DFT results

When a shorted metal-ferroelectric-metal structure of Pca2_1 Hf₀.₅Zr₀.₅O₂(001) with O-terminated IrO₂(100) as top and bottom electrodes (8 cation planes thick, ordered alloy, rutile IrO2 strained to fit the film, abrupt single-domain model, polarization counted from cubic fluorite, with 1/2 N added for each outermost cation at its top interface, polarized away from the top interface, at the interface that the polarization points toward) is calculated with r2SCAN+rVV10 (remark: not checked against measurements; an electrode reconstructed; the film reconstructed here), the number of contacts per unit area between film O and electrode Ir atoms is 7.6 per nm², the min. contact length (film O to electrode Ir) is 1.91 angstrom, the mean separation of film O and electrode Ir atoms in contact across the interface is 2.02 angstrom, the number of contacts per unit area between film Hf and electrode O atoms is 5.0 per nm², the min. contact length (film Hf to electrode O) is 2.03 angstrom and the mean separation of film Hf and electrode O atoms in contact across the interface is 2.12 angstrom.